Calculated properties

wurtzite GaN (P6$_3$mc), platinum in an interstitial position, charge +1, spin 1/2, about C1 symmetry, nucleus: Ga with 4 N at 1.92 to 1.98 Å and 1 Pt at 2.65 Å, 2.65 Å from the atom with the most spin; HSE06 (remark: the isotropic part lacks core polarization); ⁶⁹Ga A-tensor eigenvalue of least magnitude: -20.6 MHz; intermediate-magnitude principal value of the ⁶⁹Ga hyperfine tensor: -21.7 MHz; ⁶⁹Ga principal hyperfine coupling constant (largest in magnitude): -22.7 MHz
wurtzite AlN, pair made of an aluminum monovacancy and a gallium-for-aluminum substitution, charge 0, spin 3/2, about Cs symmetry, nucleus: Ga with 4 N at 1.92 to 1.95 Å, part of the defect, 3.75 Å from the atom with the most spin; HSE06 (remark: the isotropic part lacks core polarization); ⁶⁹Ga A-tensor eigenvalue of least magnitude: -24.6 MHz; intermediate-magnitude principal value of the ⁶⁹Ga hyperfine tensor: -27.7 MHz; ⁶⁹Ga principal hyperfine coupling constant (largest in magnitude): -27.8 MHz
β-Ga2O3 (C2/m), Li on Ga's site next to a vacancy of O, charge +2, spin 1, on the Ga site with 4 O at a mean 1.84 Å and the O site with 3 Ga at a mean 1.91 Å, about Cs symmetry, nucleus: Ga with 6 O at 1.92 to 2.06 Å, 2.02 Å from the atom with the most spin, mean of 2 alike; HSE06 (remark: the isotropic part lacks core polarization); ⁶⁹Ga A-tensor eigenvalue of least magnitude: -26.0 MHz; intermediate-magnitude principal value of the ⁶⁹Ga hyperfine tensor: -26.3 MHz; ⁶⁹Ga principal hyperfine coupling constant (largest in magnitude): -26.9 MHz
zinc-blende GaP, pair made of a gallium monovacancy and a sulfur-for-phosphorus substitution, charge 0, spin 1, about C3v symmetry, nucleus: Ga with 4 P at 2.36 to 2.37 Å, 4.63 Å from the atom with the most spin, mean of 3 alike; HSE06 (remark: the isotropic part lacks core polarization); ⁶⁹Ga A-tensor eigenvalue of least magnitude: -4.81 MHz; intermediate-magnitude principal value of the ⁶⁹Ga hyperfine tensor: -4.98 MHz; ⁶⁹Ga principal hyperfine coupling constant (largest in magnitude): -5.29 MHz